Simulation summary

Calculations on SiO$_2$ (P4$_1$2$_1$2) (tetragonal α-cristobalite, [110] tension, other five stress components relaxed) with PBEsol yield a true tensile stress (at 1% tensile strain) of 0.50 GPa, a true tensile stress (at 2.5% tensile strain) of 1.33 GPa and a true tensile stress (at 5% tensile strain) of 2.72 GPa.
With r2SCAN, we obtain for Cu (Fm$\bar{3}$m) (strained along the (111) plane normal, no lateral cell relaxation) (remark: past the first instability in r2SCAN) a true tensile stress (at 15% tensile strain) of 22.9 GPa.
Calculations on Nb (Im-3m) (in tension along [111], other stresses relaxed) with RPBE yield a true tensile stress (at 1% tensile strain) of 0.53 GPa, a true tensile stress (at 2.5% tensile strain) of 1.42 GPa, a true tensile stress (at 5% tensile strain) of 2.34 GPa, a true tensile stress (at 7.5% tensile strain) of 4.04 GPa, a true tensile stress (at 10% tensile strain) of 6.69 GPa and a true tensile stress (at 12.5% tensile strain) of 9.54 GPa.
Calculations on TaAl$_3$ (I4/mmm) (D0₂₂, [111] uniaxial-stress tension (transverse and shear stresses zero)) with RPBE yield a true tensile stress (at 1% tensile strain) of 2.35 GPa, a true tensile stress (at 2.5% tensile strain) of 5.56 GPa, a true tensile stress (at 5% tensile strain) of 10.1 GPa, a true tensile stress (at 7.5% tensile strain) of 13.8 GPa, a true tensile stress (at 10% tensile strain) of 16.3 GPa and a true tensile stress (at 12.5% tensile strain) of 17.7 GPa.
Calculations on Hf (P6$_3$/mmc) (tensile axis ∥ [10$\bar{1}$0], all other σ$_{ij}$ = 0) with r2SCAN (remark: past the first instability in r2SCAN) yield a true tensile stress (at 7.5% tensile strain) of 9.48 GPa, a true tensile stress (at 10% tensile strain) of 11.1 GPa, a true tensile stress (at 12.5% tensile strain) of 11.9 GPa, a true tensile stress (at 15% tensile strain) of 12.7 GPa, a true tensile stress (at 17.5% tensile strain) of 13.3 GPa and a true tensile stress (at 20% tensile strain) of 13.8 GPa.
With r2SCAN, we obtain for an ordered alloy formed by replacing 1 out of every 8 In atoms with Mg in InP (F$\bar{4}$3m) (cell formula In$_7$MgP$_8$, SG F$\bar{4}$3m, charge 0, tensile axis [111], other σ$_{ij}$ = 0) a true tensile stress (at 1% tensile strain) of 0.84 GPa, a true tensile stress (at 2.5% tensile strain) of 2.14 GPa, a true tensile stress (at 5% tensile strain) of 4.41 GPa, a true tensile stress (at 7.5% tensile strain) of 6.73 GPa, a true tensile stress (at 10% tensile strain) of 8.92 GPa and a true tensile stress (at 12.5% tensile strain) of 10.8 GPa.
With PBEsol, we obtain for TiAl (P4/mmm) (L1_0 structure, deformed only along the normal to (001), lattice in the plane held) (remark: past the first instability in r2SCAN) a true tensile stress (at 24% tensile strain) of 25.7 GPa, a true tensile stress (at 27% tensile strain) of 26.9 GPa, a true tensile stress (at 30% tensile strain) of 27.6 GPa, a true tensile stress (at 33% tensile strain) of 28.0 GPa, a true tensile stress (at 36% tensile strain) of 28.1 GPa and a true tensile stress (at 39% tensile strain) of 27.8 GPa.
Calculations on WC (P-6m2) (WC-type structure, under a constant hydrostatic tension of 2 GPa, in tension along [2-1-10], other stresses relaxed, stress and strain counted from the hydrostatic state) with r2SCAN yield a true tensile stress (at 30% tensile strain) of 66.1 GPa.